{"formula": "Co_5/ML-MoSe₂ (ML = monolayer)", "case": "unreacted with the surface", "xc": "r2SCAN+rVV10", "remark": "this method missed its lab check; rests on an intact structure that is metastable against reacting with the surface; the flat form isn't level", "energy of the heaped or upright form less the flat-lying form [eV]": -0.51}
{"formula": "bare W(110) surface", "case": "reaction Hf(OtBu)4 → Hf(OtBu)3* + OtBu* (Hf(OtBu)4 = tetrakis(tert-butoxo)hafnium) at a full inhibitor layer of ethanol (bound by EtOH → C2H5O* + ½ H2; 6.7 per nm²), 1.48 nm² cell", "xc": "optB88-vdW//r2SCAN+rVV10", "remark": "not checked against measurements; from a constrained structure, not a true saddle", "energy of the transition state with respect to the separated reactants [eV]": 6.16, "activation barrier from the adsorbed state [eV]": 7.27, "TS energy on the inhibited surface relative to that on the uninhibited surface, each at its best site [eV]": 8.59}
{"formula": "intermediate in the aqueous cleavage of the Si-F bond of Si(SiH3)3-F (a cluster model of silicon after a halogen's etch) by OH⁻", "case": "1 further explicit water, etchant at 1 mol/L, associative path; at this point: adduct", "xc": "B3LYP-D4/C-PCM", "internuclear distance of the scissile Si–F bond to the leaving group [angstrom]": 2.322, "new Si–O bond length [angstrom]": 1.726, "angle θ between the newly formed bond and the bond to the leaving group (LG) [°]": 177}
{"formula": "clean RuAl(110) surface", "case": "surface Ru atom (bonded to 6 Al and 4 Ru, and to N and Ta of the adsorbate; 0.3 Å above the adsorbate-free surface's top heavy atom; one of 2 alike) beside reacted Ta(NMe2)5 (split into C8H24N4Ta (on Al and Ru), C2H5N (on Al and Ru) and H (on Ru)), coverage 1.00 per nm²", "xc": "r2SCAN+rVV10", "remark": "other products may be lower", "distance from Ru to its nearest bonded Al neighbour [angstrom]": 2.52, "largest bond length d(Ru–Al) [angstrom]": 2.81, "shortest Ru–Ru bond length [angstrom]": 2.91, "longest Ru–Ru bond length [angstrom]": 3.24, "bond length between surface Ru and adsorbate N [angstrom]": 2.22, "bond length between surface Ru and adsorbate Ta [angstrom]": 2.69}
{"formula": "wurtzite-type ZnO with magnesium substituted on 41.7% of the cation sites", "case": "stress-free, one quasi-random Zn28Mg20O48 cell", "xc": "LDA", "remark": "not checked against measurements", "clamped static relative permittivity perpendicular to the c axis": 7.25, "low-frequency dielectric constant for E ∥ c, clamped cell": 8.21}
{"formula": "Xe + Cs system (two neutral atoms in free space)", "case": "lowest electronic state found, classical scattering by the repulsive part of the potential, by centre-of-mass energy", "xc": "scalar-relativistic PBE0", "remark": "not checked against measurements", "momentum-transfer cross section at 100 eV [Å²]": 7.13, "momentum-transfer cross section at 300 eV [Å²]": 4.19, "momentum-transfer cross section at 1000 eV [Å²]": 2.22, "momentum-transfer cross section at 3000 eV [Å²]": 1.16}
{"formula": "amorphous HfO₂ layer between (001)-oriented TiN electrodes with an additional 5.2 oxygen atoms per square nanometre", "case": "mean line of the regular Hf atoms 3 to 5.5 Å from the metal in the amorphous HfO2 in a stack", "xc": "PBEsol ΔSCF on r2SCAN geometries", "remark": "one small model of the interface; the stack has a lower, rebuilt form; the oxide's binding energies are probably too high", "Hf 4f BE shift vs. HfF₄(g) (solid from EF, gas from E_vac) [eV]": -8.79}
{"formula": "an extra Al atom in amorphous SiO2", "case": "charge +3, mean over cells' lowest sites", "xc": "r²SCAN", "remark": "this method missed its lab check; a learned potential made the glass", "shortest Al–X distance (X = any atom) [angstrom]": 1.70}
{"formula": "BEt3 adsorbed on bare Cu(111)", "case": "coverage 1.14 per nm², intact", "xc": "r2SCAN+rVV10", "Bader charge on the adsorbate (net, positive for electron loss) [e]": -0.09, "work function change upon adsorption [eV]": -0.67}
{"formula": "non-crystalline InGaZnO₄ formed by cooling at 3 kelvin per picosecond", "case": "O atom (bonded to 1 In, 1 Ga and 1 Zn; 2.96 Å from the defect) at an O vacancy holding two H (charge +2; as one H on metal and a hydroxyl; the missing O was bonded to 1 In, 1 Ga and 1 Zn; nearest metals In at 2.0 Å, Ga at 2.0 Å, Zn at 2.5 Å, Zn at 2.9 Å and Ga at 2.9 Å)", "xc": "r²SCAN", "remark": "such values missed their lab check; a learned potential made the glass", "¹⁷O quadrupole coupling C_Q (eQV_zz/h) [MHz]": 5.54, "EFG tensor asymmetry": 0.51}
{"formula": "tetragonal (P42/nmc) ZrO₂ doped with 3.12 at.% Ti (cation basis)", "case": "stress-free, one quasi-random Zr31TiO64 cell", "xc": "r2SCAN+rVV10", "mass density [g/cm3]": 6.041, "effective polar vibrational mode frequency [cm⁻¹]": 213}
{"formula": "the reaction NH3* + O* → NH2* + OH* on N/Ti-terminated TiN(100)", "xc": "rev-vdW-DF2", "remark": "not checked against measurements", "ΔEr (each adsorbed species calculated separately) [eV]": 0.22}
{"formula": "β-Si₃N₄(0001) with NH₂ and NH coverages of 6.0 and 6.0 nm⁻²", "case": "band of the antisymmetric Mo-F stretch of F bonded to Mo (2 modes per cell) at the reacting site after the step N-MoF5* + N2H4 → N-MoF4(NHNH2)* + HF (earlier: MoF6 binds at N-H and loses F as HF; one surface proton had also moved), 1.5 nm² cell", "xc": "rev-vdW-DF2", "remark": "the product may have lower forms", "⟨d⟩ of the stretching bonds [angstrom]": 1.972}
{"formula": "the gas-phase reaction Al(Me-amd)(CH3)2 → Al(Me-amd) + C2H6", "case": "Me-amd: N,N'-dimethylacetamidinate", "xc": "r2SCAN-D4//PBE0-D3(BJ)", "remark": "not checked against measurements", "enthalpy of reaction at 298 K [kJ mol⁻¹]": 199.9}
{"formula": "a-SiO₂ (4.1 OH/nm²)", "case": "reaction O-[C4H12NSi]* + HfCp(NMe2)3 → O-Hf(C5H5)(NMe2)2* + [C4H12NSi]NMe2 (HfCp(NMe2)3 = (cyclopentadienyl)tris(dimethylamido)hafnium) at a full inhibitor layer of bis(dimethylamino)dimethylsilane (bound by SiMe2(NMe2)2 + H* → SiC4H12N* + C2H7N; 2.1 per nm²), 1.45 nm² cell", "xc": "optB88-vdW//r2SCAN+rVV10", "remark": "not checked against measurements; one patch of a glass that a learned potential made; the slab has a lower form", "ΔE_rxn (separated reactants → adsorbed products) [eV]": 0.35, "overall reaction energy, separated reactants to separated products [eV]": -0.44}
{"formula": "the reaction RuO4* → RuO3* + O* on Ru(10-15) precovered with 8.9 O per nm²", "case": "1.35 nm² cell", "xc": "rev-vdW-DF2", "remark": "this method missed its lab check on clean surfaces' barriers; the barrier may be too high, as the path starts above the reactants' lowest state; the layer rearranges into a higher form than its reference, and a lower one may exist; the search may have missed a lower arrangement of the layer; the saddle is mainly another motion than the bond's breaking", "apparent activation energy relative to the gas-phase reactant [eV]": -3.13, "difference in gas-referenced transition-state energy between the covered and clean surfaces (covered − clean) [eV]": 3.33}